Within r2SCAN + T-matrix and Boltzmann transport, Sr on Mg's site in MgO [Fm-3m] (neutral, 1e20 defects/cm³) (remark: this method missed its lab check) is found to have a 300 K lattice thermal conductivity with phonon MFPs boundary-limited to 20 nm of 16.0 W/(m·K), a 300 K lattice thermal conductivity with phonon MFPs boundary-limited to 100 nm of 24.1 W/(m·K) and a 300 K lattice thermal conductivity with phonon MFPs boundary-limited to 1000 nm of 31.7 W/(m·K).

Within r2SCAN on HSE06 geometries, interstitial Hf in monoclinic HfO2 [P21/c] (charge +1, spin 1/2, about C1 symmetry, nucleus: O with 5 Hf at 2.15 to 2.47 Å and 1 O at 2.43 Å, 2.47 Å from the atom with the most spin) is found to have a ¹⁷O quadrupole coupling constant of -2.19 MHz and a Voronoi spin population of the atom of 0.014 electrons.